Simulation summary

## gamma-trititanium pentoxide, Cu_Ti defect (site 2 of 2), on 1 of 12 sublattice sites
GFN1-xTB (tight binding) results
DOS within ~0.4 eV of E_F: 1.105 states/eV per atom

## P3 Sc4 Se1 (space group Pm3̄m)
MS2 results
DOS within ~0.4 eV of E_F: 0.219 states/eV per atom

## Ag2 Si2 Y1 (space group I4/mmm), Sr_Y defect, on 1 of 5 sublattice sites
LDA results
DOS within ~0.4 eV of E_F: 0.249 states/eV per atom

## Mo2 Ta1 W2 (space group R3̄m)
r2SCAN results
DOS within ~0.4 eV of E_F: 0.430 states/eV per atom

## Al4 Co7 Ir1 Ta4 (space group Fd3̄m), two widely spaced dopants
HSE06 results
DOS within ~0.4 eV of E_F: 0.132 states/eV per atom
spin polarization around the Fermi energy: 90.10 %
total spin moment per cell: 16 μ_B
maximum local spin moment: 1.501 μ_B

## Y5InSe4 (space group I4/m), neutral Y vacancy (next to 1 In and 5 Se), 30-atom cell
PBEsol results
DOS within ~0.4 eV of E_F: 0.340 states/eV per atom

## Al3 As5 Ga3 N1 (space group Pm)
vdW-DF3-opt1 results
DOS within ~0.4 eV of E_F: 0.032 states/eV per atom

## CaAu2In (space group Fm-3m)
optB88-vdW results
DOS within ~0.4 eV of E_F: 0.360 states/eV per atom

## Cu1 Pd3 Se6 (space group R3)
HSE06 results
DOS within ~0.4 eV of E_F: 0.309 states/eV per atom

## Ag1 Pd5 Si1 (space group P4/mmm), Au_Pd defect (12-fold site), on 1 of 20 sublattice sites
AM05 results
DOS within ~0.4 eV of E_F: 0.520 states/eV per atom

## Ga1 P3 Se4 Y8 (space group R3̄m), Cl_Se defect (site 2 of 2), on 1 of 8 sublattice sites
HSE06 results
DOS within ~0.4 eV of E_F: 0.269 states/eV per atom

## Si1 Ti5 (space group Cmmm), Mo_Ti defect (site 1 of 3), on 1 of 30 sublattice sites
LDA results
DOS within ~0.4 eV of E_F: 1.335 states/eV per atom

## Cu1 Ga1 Ge1 (space group F4̄3m), Al_Ga defect, on 1 of 8 sublattice sites
PBEsol results
DOS within ~0.4 eV of E_F: 0.334 states/eV per atom

## Ni4 Ti3 (space group R3̄), Zr_Ni defect (8-fold site), 12.5% Zr substitution
PBEsol results
DOS within ~0.4 eV of E_F: 1.048 states/eV per atom

## MgLaSn (space group P63/mmc)
mBEEF results
DOS within ~0.4 eV of E_F: 0.530 states/eV per atom

## Al11 Co1 (space group P3̄m1), Bᵢ⁰ defect, supercell size: 48 atoms
HSE12s results
DOS within ~0.4 eV of E_F: 0.332 states/eV per atom
spin polarization around the Fermi energy: 4.26 %
maximum local spin moment: 1.867 μ_B

## Ag3 Al1 Zn3 (space group P6₃/m), Al_Zn⁰ defect, supercell size: 28 atoms
N12 results
DOS within ~0.4 eV of E_F: 0.249 states/eV per atom

## CaPt7Sb2P2 (space group I4/mmm), Pb substituting for Sb, 1 in 4
HSE06 results
DOS within ~0.4 eV of E_F: 0.296 states/eV per atom

## Ge1 In1 Mg2 Sr1 (space group I4mm), Mg_In⁰ defect, supercell size: 25 atoms
TM results
DOS within ~0.4 eV of E_F: 0.286 states/eV per atom

## Ag4 As2 Ba1 (space group P4₂/mnm), Se_As defect, on 1 of 8 sublattice sites
HSEsol results
DOS within ~0.4 eV of E_F: 0.151 states/eV per atom

## Ti6Pt7Al16 (space group Fm-3m), Ag substituting for Pt (site 1 of 2), 1 in 7
r2SCAN results
DOS within ~0.4 eV of E_F: 0.310 states/eV per atom

## Ce2 Ga10 Ni1 (space group I4/mmm)
BEEF-vdW results
DOS within ~0.4 eV of E_F: 1.064 states/eV per atom
maximum local spin moment: 0.878 μ_B

## Au1 Cu2 Zn1 (space group P4/mmm), Au_Cu⁰ defect, supercell size: 32 atoms
r2SCAN results
DOS within ~0.4 eV of E_F: 0.290 states/eV per atom

## Al3 As2 Ga5 N6 (space group P3m1)
r2SCAN results
DOS within ~0.4 eV of E_F: 0.091 states/eV per atom

## B8 Ru6 Ta7 (space group P6/m), C_B defect (6-fold site), on 1 of 16 sublattice sites
HSE06 results
DOS within ~0.4 eV of E_F: 0.286 states/eV per atom

## Cu1 Ni4 Ta1 (space group F4̄3m), Pd_Ni defect, on 1 of 16 sublattice sites
MS-PBEl results
DOS within ~0.4 eV of E_F: 0.696 states/eV per atom

## Au1 Co2 Sn1 (space group Pmmm), in-plane biaxial strain of +1%, (100)-oriented, i.e. {110} in the tetragonal setting
HISS results
remark: doubtful: it relaxed to a cell whose proportions differ from the given one's by over 8%
DOS within ~0.4 eV of E_F: 0.227 states/eV per atom
spin polarization around the Fermi energy: -3.76 %
maximum local spin moment: 2.006 μ_B

## D022 titanium trialuminide, Fe_Ti defect, on 1 of 9 sublattice sites
r2SCAN results
DOS within ~0.4 eV of E_F: 0.412 states/eV per atom
spin polarization around the Fermi energy: -0.70 %
total spin moment per cell: 2.826 μ_B
maximum local spin moment: 2.496 μ_B

## Au1 Hf1 Pt1 Zr1 (space group P4mm)
HSE06 results
DOS within ~0.4 eV of E_F: 0.527 states/eV per atom
Hill-averaged shear modulus G_H: 68.67 GPa
Hill Young's modulus E_H: 179.3 GPa
elastic stiffness c11: 216.1 GPa
elastic stiffness c12: 124.1 GPa
elastic stiffness c13: 120.3 GPa

## orthorhombic palladium monosilicide
HSE06 results
DOS within ~0.4 eV of E_F: 0.226 states/eV per atom

## Al6 Ta1 V1 (space group P4/mmm), Hf_Ta defect, on 1 of 4 sublattice sites
LDA results
DOS within ~0.4 eV of E_F: 0.284 states/eV per atom

## Hf3 N8 Ta1 Zr4 (space group R3̄m)
SG4 results
DOS within ~0.4 eV of E_F: 0.317 states/eV per atom